Computed values

Ba3SiSe4O (space group R3m); r2SCAN+D3(BJ)-ATM; static dielectric constant ε_0: 12.3
ZrAuAl2 (space group P4/mmm), on the lattice of ZrAuGa2; OFR2; DOS within ~0.2 eV of E_F: 0.396 states/eV per atom; avg. Fermi velocity v_F: 6.086 10⁵ m/s